AgNiSO4F [P-1], neutral Ni-on-S antisite, 32-atom cell; PBEsol+DMFT; largest persistent d-electron local moment in the paramagnet: 1.865 Bohr magnetons; largest equal-time local magnetic moment of any d shell: 1.903 Bohr magnetons
YTaN2O [Pmc21, No. 26], (1 1 0) face, 9.4-Å-thick slab; PBEsol; surface energy: 1.46 J/m²
Ca3PtAl3Sn2 [P-62m, No. 189]; r²SCAN; formation enthalpy: -0.74 eV per atom
V7Zn [R-3m], Mg substituting for Zn, 1 in 4; optB86b-vdW; DOS near E_F (about ±0.4 eV): 1.257 states/eV per atom
Pb3SnSe2Te2 [P4mm, No. 99]; rVV10; calculated maximum gap around the Fermi energy: 0.243 eV; calculated highest occupied to lowest unoccupied eigenvalue gap: 0.243 eV
AgSbTe2 [P-3m1, No. 164], neutral vacancy on the tellurium sublattice (next to 3 Ag and 3 Sb), relative to the pure elements, supercell of 36 atoms; optB88-vdW (remark: doubtful: it includes the strain energy of another functional's geometry); formation enthalpy: 0.26 eV
TaNb5C6 [R32, No. 155], boron dopant on a carbon site (site 3 of 3), on 1 of 12 sublattice sites; PBEsol; DOS near E_F (about ±0.4 eV): 0.416 states/eV per atom
Ti3TaNb [C2/m]; PBEsol; lowest optical-branch frequency at the BZ center (negative for an imaginary mode): 69.51 1/cm